Computed values

monoclinic Ti₂PdIrSiGe (space group P2₁), superlattice with 2/2 periodicity by r2SCAN meta-GGA -> average distance between Ir and its 4 nearest neighbours 2.447 Å, average distance between Pd and its 4 nearest neighbours 2.455 Å